Simulation summary

fergusonite GdTaO4 (space group C2/c, no. 15), vanadium on the Ta site, substitution level 1/4 by CAM-B3LYP => calculated largest energy gap near the Fermi level 7.784 eV, calculated E_gap (HOMO-LUMO) 7.784 eV, cell spin magnetic moment 28 μB, largest local spin magnetic moment μ_spin 6.943 μB
RbNaTa2O6 (space group P4/mmm), neutral H interstitial, 30-atom cell, from the pure elements by DFT (LDA) (remark: doubtful: it includes the strain energy of another functional's geometry) => formation enthalpy 0.38 eV
Y8CGe3Te4 (space group R-3m, no. 166), As(Ge), substitution level 1/6 by PET-OMAD-S (machine-learned potential) => energy of substitution -1.59 eV
Y4Ga2Sn3Ge (space group Cm) by DFT-PBEsol => incompressibility 72 GPa
Pt3Cu4 (100) (space group I4/mmm, no. 139), thickness t = 5.5 Å by DFT-HSE06 (remark: doubtful: it includes the strain energy of another functional's geometry) => surface energy σ 1.70 J/m2
LaGaAl3 (space group I4mm, no. 107), Vac(Al) (q = 0) (4-fold site), 45-atom simulation cell by HISS => density of states within about 0.4 eV of the Fermi energy 0.385 states/eV per atom
SrInSn4 (space group Immm, no. 71) by DFT-PBEsol => incompressibility 42 GPa
Ga2AlAsSb2 (space group P2), P substituting for Sb (site 3 of 3), 1 in 8 by DFT-HSE06 => calculated largest energy gap near the Fermi level 1.114 eV, calculated E_gap (HOMO-LUMO) 1.114 eV
Cs5HF4 (110) (space group I4/m, no. 87), thickness t = 13.4 Å by DFT-r2SCAN (remark: doubtful) => calculated minimum direct band gap 3.526 eV
rock-salt ScSe, Na at the Sc position, site fraction 1/16 by DFT (LDA) (remark: doubtful: it includes the strain energy of another functional's geometry) => energy of substitution 0.18 eV
MnFe4Ni5 (110) (space group P4/m, no. 83), thickness t = 11.7 Å by DFT-r2SCAN => E_vac − EF 4.13 eV
Y2Ge (space group P31m, no. 157), Vac(Y) (q = 0) (12-fold site), supercell of 27 atoms, under yttrium-rich conditions by DFT-HSE06 (remark: doubtful: it includes the strain energy of another functional's geometry) => formation enthalpy 1.47 eV
Zr4VC2N3 (space group Imm2, no. 44), Va(N) (q = 0) (site 1 of 3), 30-atom supercell, elemental reference states by vdW-DF2 (remark: doubtful: it includes the strain energy of another functional's geometry) => formation enthalpy 2.50 eV
LiCu8 (space group C2/m) by DFT-HSE06 => calculated electronic band gap 0.00 eV
In4AlPAs4 (space group I-4m2, no. 119), Sn(In) (next to 2 As and 2 P), substitution level 1/12 by DFT-HSE06 (remark: doubtful: it includes the strain energy of another functional's geometry) => energy of substitution 1.46 eV
Ta5Ti3C8 (space group C222, no. 21), Vac(C) (q = 0) (site 3 of 3), 32-atom supercell, elemental reference states by DFT-HSE06 (remark: doubtful: it includes the strain energy of another functional's geometry) => formation enthalpy 0.71 eV
Ba5Bi2O2 (space group P4/mmm, no. 123), Se(Bi) (12-fold site), substitution level 1/8 by vdW-DF-C09 (remark: doubtful: it includes the strain energy of another functional's geometry) => energy of substitution -0.46 eV
BaTiO3 (space group Amm2, no. 38), Te(Ti), substitution level 1/6 by DFT-PBEsol => cell length a 3.994 Å, lattice parameter b 5.752 Å, cell length c 5.793 Å, average nearest-neighbor distance at the 6-coordinate dopant site 2.154 Å, relative change in volume per atom 4.925 %
MgNi4As2 (space group P4_2/mnm, no. 136) by r2SCAN+rVV10 => density of states within about 0.4 eV of the Fermi energy 0.584 states/eV per atom
Sr2GdO4 (space group Pbam, no. 55) by MACE-MPA-0 (machine-learned potential) => GH 38.63 GPa, Young's modulus (Voigt–Reuss–Hill average) 100.9 GPa, νH 0.306, longitudinal sound speed in the polycrystalline material 4.946 km/s, shear sound speed (polycrystalline) 2.612 km/s, elastic Debye temperature θD 340.7 K
Ti2Se3 (space group R-3, no. 148) by WC => density of states within about 0.4 eV of the Fermi energy 0.714 states/eV per atom
TaCo6Al (space group P4/mmm) by AM05 => magnetic moment 0.66 μB/atom
CaMg2Cu4, film, in (100) orientation,, thickness ≈ 8 Å, indices referred to the ordered cell, Au substituted for the outermost Cu by vdW-DF3-opt1 => E_vac − EF 4.36 eV
LaPt4CuGa2 (11-20) (space group R-3m, no. 166), thickness t = 6.4 Å by r2SCAN+SOC => density of states within about 0.2 eV of the Fermi energy 0.521 states/eV per atom
MgSc4Zr (110) (space group P4/mmm, no. 123), thickness t = 11.3 Å by DFT-r2SCAN => average nearest-neighbor distance 3.115 Å, film thickness measured between the outermost atomic centers 9.066 Å, shortest interatomic distance d_min 3.002 Å
SrAg8Ga4 (space group P-1, no. 2), In(Ag) (10-fold site), substitution level 1/16 by OFR2 (remark: doubtful: it includes the strain energy of another functional's geometry) => energy of substitution 0.24 eV
CrS2 (space group R3m, no. 160) by rMGGAC => calculated minimum direct band gap 0.940 eV
Mg4VO5 (001) (space group I4/m, no. 87), thickness t = 4.2 Å by N12-SX (remark: not the ground state) => largest local spin magnetic moment μ_spin 2.618 μB
Co2PtNi (space group I4/mmm), (100) surface, 3.6 Å film by PET-OMat-S (machine-learned potential) => surface energy σ 2.22 J/m2
BaPtIn5 (space group P4/mmm, no. 123), Vac(Pt) (q = 0), 28-atom supercell, elemental reference states by MACE-MPA-0 (machine-learned potential) => formation enthalpy 2.14 eV
CuInSn (101) (space group P4_2/mmc, no. 131), thickness t = 14.6 Å by r2SCAN+SOC => E_vac − EF 4.29 eV
ScGe2 (100) (space group Cmcm, no. 63), thickness t = 5.8 Å by DFT (LDA) => E_vac − EF 4.20 eV